Computed values

short-circuited TiN(111)/HfO₂(001)/TiN(111) capacitor with a polar Pca2_1 film and Ti-terminated electrodes, 8 cation planes thick, rock-salt TiN strained to fit the film, abrupt single-domain model, polarization counted from cubic fluorite, with 1/2 O added and 1/2 H added for each outermost cation at its top interface, polarized toward the top interface by RPBE on r²SCAN+rVV10 geometries (remark: not checked against measurements; includes any change in the interface's reconstruction) -> stoichiometric-to-hydroxylated interface energy change, referenced to O₂ and H₂ at 0 K, uncorrected -5.32 eV per OH added